{"compound": "YScIrZn", "system": "(110) film, about 10 Å thick, with Hf for the outermost Sc", "method": "HSE", "work function φ [eV]": 3.5}
{"compound": "TiCo5", "space_group": "No. 8", "method": "GGA-PBEsol", "total magnetic moment per atom [μB/atom]": 0.9}